crystal & case & method & remark & ¹⁷O quadrupole coupling constant (C_Q) [MHz] & η$_{Q}$ \\
\hline
amorphous InGaZnO4 (cooled at 3 K/ps) & O atom (of a hydroxyl; neighbours In at 2.22 Å (which has 6 O), In at 2.25 Å (6 O), Zn at 2.32 Å (5 O); H at 0.976 Å; 0.98 Å from the defect) at interstitial H (charge +1; as a hydroxyl; nearest metals Zn at 2.3 Å, In at 2.7 Å, In at 2.7 Å, In at 2.8 Å and Zn at 3.0 Å) & LAK on r²SCAN geometries & such values missed their lab check; a learned potential made the glass & -5.90 & 0.23 \\